Simulation summary

HSE06 run on Si (silicon), Cr_i defect, charge +1, spin 5/2, about Td symmetry, nucleus: Si with 4 Si at 2.35 to 2.36 Å, 4.53 Å from the atom with the most spin, mean of 12 alike (remark: the isotropic part lacks core polarization) finished: eigenvalue of A(²⁹Si) closest to zero = -1.92 MHz, ²⁹Si hyperfine parameter A2 (principal values ordered by magnitude) = -2.05 MHz, silicon-29 hyperfine interaction along the principal axis of strongest coupling = -2.57 MHz
HSE06 run on 4H-silicon carbide (P63mc), v_C-Al_Si pair, 4H polytype, charge 0, spin 1/2, on the hexagonal site of C and the quasi-cubic site of Si, about Cs symmetry, nucleus: Si with 3 C at 1.87 to 1.90 Å, 3.22 Å from the atom with the most spin, mean of 2 alike (remark: the isotropic part lacks core polarization) finished: eigenvalue of A(²⁹Si) closest to zero = -56.5 MHz, ²⁹Si hyperfine parameter A2 (principal values ordered by magnitude) = -58.7 MHz, silicon-29 hyperfine interaction along the principal axis of strongest coupling = -87.8 MHz
HSE06 run on β-silicon nitride (P63/m), N_Si defect, charge +2, spin 1/2, about Cs symmetry, nucleus: Si with 4 N at 1.72 to 1.73 Å, 1.72 Å from the atom with the most spin, the higher in isotropic coupling's size of 2 such (remark: the isotropic part lacks core polarization) finished: eigenvalue of A(²⁹Si) closest to zero = 31.4 MHz, ²⁹Si hyperfine parameter A2 (principal values ordered by magnitude) = 32.1 MHz, silicon-29 hyperfine interaction along the principal axis of strongest coupling = 33.3 MHz
HSE06 run on sinoite (disilicon dinitride oxide), H_i-C_N pair, charge -1, spin 1/2, about C1 symmetry, nucleus: Si with 1 O at 1.64 Å, 2 N at 1.73 to 1.74 Å and 1 C at 1.78 Å, 2.44 Å from the atom with the most spin (remark: this charge is never the stable one; the isotropic part lacks core polarization) finished: eigenvalue of A(²⁹Si) closest to zero = 1.05 MHz, ²⁹Si hyperfine parameter A2 (principal values ordered by magnitude) = 1.99 MHz, silicon-29 hyperfine interaction along the principal axis of strongest coupling = -10.2 MHz
HSE06 run on monoclinic hafnium oxide (P21/c), Si_Hf defect, charge +1, spin 1/2, about C1 symmetry, nucleus: Si with 5 O at 1.71 to 1.88 Å, part of the defect, 2.76 Å from the atom with the most spin (remark: the isotropic part lacks core polarization) finished: eigenvalue of A(²⁹Si) closest to zero = 14.9 MHz, ²⁹Si hyperfine parameter A2 (principal values ordered by magnitude) = 16.2 MHz, silicon-29 hyperfine interaction along the principal axis of strongest coupling = 16.6 MHz
HSE06 run on low quartz (silica), H_i-Zr_Si pair, charge 0, spin 1/2, about C1 symmetry, nucleus: Si with 4 O at 1.61 to 1.67 Å, 3.14 Å from the atom with the most spin (remark: this charge is never the stable one; the isotropic part lacks core polarization) finished: eigenvalue of A(²⁹Si) closest to zero = -7.04 MHz, ²⁹Si hyperfine parameter A2 (principal values ordered by magnitude) = -7.31 MHz, silicon-29 hyperfine interaction along the principal axis of strongest coupling = -20.3 MHz